marcasite FeS2 [Pnnm], at 300 K | r2SCAN | 50% quantile of the κL-weighted phonon frequency distribution: 188 cm^-1 | 90% quantile of the κL-weighted phonon frequency distribution: 292 cm^-1
MgSiTeO6 [P-31c, trigonal], evaluated at temperature T = 300 K | r2SCAN | 100 × F_cubic/F_harmonic at classical thermal displacements: 11 | Γ_4ph as a percentage of Γ_total for heat-carrying phonons: 4 | percentage contribution of tunneling to thermal conductivity: 2
Bi2O2(SO3) [P1] | r2SCAN | calculated E_gap: 2.52 eV
BiCd2O2(AsO4) [Cmc2_1, orthorhombic] | r2SCAN | conduction-band Fröhlich electron–phonon coupling constant: 3.35 | Eb (electron polaron): 153 meV | electron polaron mass: 2.2 m0 | valence-band Fröhlich constant: 6.49 | average LO phonon energy: 44 meV